Sn3InAu10Co2 [Cm, #8], ferromagnetically ordered
functional: DFT-PBEsol
mean atomic volume: 17.5 Å3/atom

Ga2B4N3As3 [Amm2, #38]
functional: rVV10
heat of formation: 0.12 eV per atom

SnFe6Ge [P4/mmm, #123], same cell size and shape as Fe6GaGe
functional: DFT-r2SCAN
⟨d_NN⟩: 2.538 Å
mean distance between the tin site and the 12 closest atoms: 2.618 Å

Ni4PdTi [F-43m, #216], +2.4% axial strain in the [001] direction
functional: vdW-DF2
density of electronic states g(E) within roughly 0.2 eV on either side of the Fermi level: 1.177 states/eV per atom
strain energy per atom: 3.635 meV/atom
uniaxial normal stress (compression negative): 3.727 GPa

CN [Pnnm], at 4 GPa
functional: DFT-HSE06
remark: doubtful: the k-points may have missed a band edge, or a crossing of bands
CBM effective mass: 0.99 m_e

TiLa3Sb5 [P63/mcm, #193], -1% axial strain in the [11-20] direction
functional: MS-PBEl
remark: doubtful
density of electronic states g(E) within roughly 0.4 eV on either side of the Fermi level: 0.404 states/eV per atom

AgPtF6 [R-3, #148], +2% axial strain in the [1-100] direction
functional: DFT (LDA)
density of electronic states g(E) within roughly 0.2 eV on either side of the Fermi level: 0.954 states/eV per atom

SnRhHf [Pnma, #62]
functional: DFT-r2SCAN
density: 11.57 g/cm^3
⟨d_NN⟩: 2.710 Å
a-axis length: 6.854 Å
lattice parameter b: 4.257 Å
cell parameter along the c axis: 7.875 Å
mean distance between the tin site and the 9 closest atoms: 2.854 Å

MoK2F6 [P-3m1, #164]
functional: DFT-PBEsol
heat of formation: -2.69 eV per atom

GaAgTi [P63/mmc, #194]
functional: MACE-MPA-0 (machine-learned potential)
lowest zone-center optical phonon frequency (negative if imaginary): 54.61 1/cm

KNiSbBr2Cl4 [C2]
functional: PET-OMat-S (machine-learned potential)
lowest zone-center optical phonon frequency (negative if imaginary): 26.73 1/cm

AlW3 [P4/mmm, #123]
functional: DFT-PBEsol
remark: doubtful
average Fermi velocity: 3.635 10⁵ m/s

ReTi2S2Se4 [P3m1]
functional: rev-vdW-DF2
heat of formation: -0.79 eV per atom

CdPb3Se4 [P4/mmm, #123], +2% (100) biaxial strain
functional: DFT-r2SCAN
cell parameter along the c axis: 12.33 Å
density: 7.576 g/cm^3
⟨d_NN⟩: 2.949 Å
minimum distance from Cd to its nearest neighbors: 2.858 Å
longest Cd bond length in the first coordination shell: 3.056 Å
strain perpendicular to the (100) plane: -1.467 %

Zn5PbS6 [P3m1, #156]
functional: r2SCAN+D3(BJ)
theoretical E_gap: 0.70 eV

1T-tantalum(IV) sulfide [P-3m1, #164]
functional: rev-vdW-DF2
bulk modulus: 49 GPa

cubic perovskite silver tantalate, same cell size and shape as KTaO3
functional: B3LYP
bulk modulus: 196 GPa

HfZr3SnO10 [R3m]
functional: MACE-MPA-0 (machine-learned potential)
heat of formation: -3.12 eV per atom

Ge5Se7 [C2/m, #12], +2% axial strain in the [100] direction
functional: DFT-r2SCAN
mean atomic volume: 24.6 Å3/atom

In2PbMo2O8 [R-3m]
functional: OFR2
hole effective mass (harmonic mean over directions): 1.459 m_e

KLiMoO4 (lithium potassium molybdate) [I-4, #82]
functional: DFT-PBEsol
remark: doubtful
hole effective mass (harmonic mean over directions): 5.419 m_e

AlYBaO4 [I4mm, #107]
functional: DFT-PBEsol
heat of formation: -3.19 eV per atom

beta-gallium(II) selenide [P63/mmc, #194], -0.5% axial strain in the [0001] direction
functional: HSE06+D3
absorption edge at α = 10 μm⁻¹: 3.619 eV
R at 589 nm: 22.05 %
RI at 589 nm: 2.770
k (589 nm): 0.028
RI at 193 nm: 2.048
k (193 nm): 2.134
lab value: unstrained GaSe (phase not stated): refractive index 2.94 (at 589 nm)

Te2I (ditellurium iodide) [C2/m, #12], applied [001]–[010] shear of +2.25%
functional: LC-ωPBE
theoretical E_gap: 5.33 eV
lab value: unstrained Te2I (phase not stated): band gap 0.69 eV (single crystal, thermal gap from conductivity, electrical conductivity vs temperature)